First-principles data

At the B2GP-PLYP-D3(BJ)//ωB97X-D3(BJ) level, the gas-phase dissociative ionization e⁻ + IrCp(thf) → IrCp⁺ + THF + 2 e⁻ (thf: tetrahydrofuran) (remark: not checked against measurements; a ground state's spin is unsure) shows a 0 K thermochemical threshold energy of 7.66 eV.
According to transition-state theory on rev-vdW-DF2//r2SCAN+rVV10, HfCl4 adsorbed on a full inhibitor layer of (dimethylamino)trimethylsilane (bound by SiMe3(NMe2) → SiC5H14N* + ½ H2; 2.0 per nm²) on clean (0001) surface of cobalt (surface cell area 1.47 nm², p = 10 Pa) (remark: not checked against measurements; it binds more strongly between the inhibitors; with estimated vibrations) has a lg θ$_{eq}$ for molecular adsorption at 250 °C, with no reactions considered of -8.2.
At the r2SCAN+rVV10 level, one Ni atom on free-standing pristine monolayer h-BN, at 4% biaxial tension (remark: not checked against measurements) shows a through-plane migration barrier across the sheet from the landing site of 3.51 eV.
At the HSE06 level, an As atom (bonded to 4 Ga at 2.46 to 2.54 Å; 1.7 Å into the GaAs from the interface) in a stack of Al2O3 on Ga-terminated GaAs(001) (remark: one small model of the interface) shows a q_As (IAO, ground state) of -0.10 e.